First-principles data

Calculations on As on N's site next to P on N's site in wurtzite GaN (space group P63mc) (charge +2, C1 symmetry) with RPBE at r²SCAN's lattice yield an average P–Ga bond length over 3 bonds to the defect P of 2.255 Å.